Mn₃NiSb₃As₅ [Pm] by PET-OMat-S (machine-learned potential) (remark: not the ground state) => min. optical phonon freq. at Γ (imag. as negative) 54.88 cm^-1